DFT results

compound; symmetry; method; V/N [A^3/atom]
AlCuAg2; P2/m; GGA-PBEsol; 15
Ga2AlAu3Se6; C2/m; rMS-RPBEl; 24